DFT results

Compound; Space group; Theory; Remark; Result
ordered Hf0.5Zr0.5S2; C2/m; MACE-MPA-0+D3(BJ) (machine-learned potential); -; volume 21.8 Å³ per atom
MgSiN2; P3m1; PBEsol+D3; doubtful: it includes the strain energy of another functional's geometry; formation energy -0.98 eV per atom